* Ga3AlN3As (Cm), neutral N-on-As antisite, 32-atom cell: DFT (r2SCAN) density of states within about 0.4 eV of the Fermi energy 0.037 states/eV per atom
* NiPtIr$_2$La$_6$ (R3, rhombohedral): MS-B86bl density of states within about 0.4 eV of the Fermi energy 0.750 states/eV per atom